DFT results

Task: estimate the r2SCAN meta-GGA result for the (013) surface of Ca6Au5Sb (Immm).
Answer: surface energy 0.7 J/m2

Q: What does r2SCAN meta-GGA give for a (331)-oriented surface of TaCoPtZn (F-43m, cubic)?
A: The surface energy is 2.3 J/m2.

Task: estimate the r2SCAN meta-GGA result for Cu3AgBe4 (P4/mmm).
Answer: magnetic moment 0.0 μB/atom

Task: estimate the r2SCAN+rVV10 result for the point defect V_Ag^0 in Li5Tl4Ag4Zn2In5S20 (I-4, tetragonal).
Answer: change of the net moment by a vacancy 0.00 μB